First-principles data

Calculations on 4H(b)-TaSe2 with optB88-vdW yield a formation energy of -0.8 eV/atom.
Calculations on Po2TeSe6 (C2/m, monoclinic) with r2SCAN+D4 yield a formation energy of -0.1 eV/atom.
Calculations on MgNiIn (Fddd, orthorhombic) with r2SCAN yield a formation energy of -0.2 eV/atom.
Calculations on Gd12Ta3AsO28 (C2/m, monoclinic) with r2SCAN yield a formation energy of -3.5 eV/atom.